Formula	Symmetry	Theory	Hyperbolic window width [eV]	Average interband contribution to Im(ε) in the 800–2500 nm range
La3PdPt2Sn3	P-62m	r²SCAN	0.00	31
SrMg3Ag	P21/m	r²SCAN	0.00	43
Au2AgSb	Pmc21	r²SCAN	0.00	55
Nb4GeC2S	P-6m2	r²SCAN	0.00	45
Sc3MgCu8	P3m1	r²SCAN	0.00	47
La2PdCu3	Pmm2	r²SCAN	0.00	37
Ba3PdAu	Amm2	r²SCAN	0.00	25
Y3Au2Zn3	Cmcm	r²SCAN	0.00	50
Mg14ZrCu	P-6m2	r²SCAN	0.00	72
MgPt2In2	Pmmn	r²SCAN	0.00	30
ScAu2Sb	P4/mmm	r²SCAN	0.00	39
Ti2Cu3Al	P63/mmc	r²SCAN	0.00	45
Zr2Ni2Zn3	C2/m	r²SCAN	0.00	40
Nb4C3N	P2/c	r²SCAN	0.00	53
ordered Mg1.5Zn0.5Ag	P4/mmm	r²SCAN	0.00	31
CaPd4Bi2	P42/mnm	r²SCAN	0.00	46
Zr4RuCu3	P4/mmm	r²SCAN	0.00	40
Li3CdGa	P21/m	r²SCAN	0.00	22
Zr6O	P-31m	r²SCAN	0.00	40
Y2RhGe	P21/m	r²SCAN	0.00	34
Sc2Pd4Al3	Cmce	r²SCAN	0.00	40
ordered Ga0.25Al0.75	I4/mmm	r²SCAN	0.00	54
FePtO4	Cmmm	r2SCAN+U	0.00	6.8
Mg6NiPt5	Cmmm	r²SCAN	0.00	22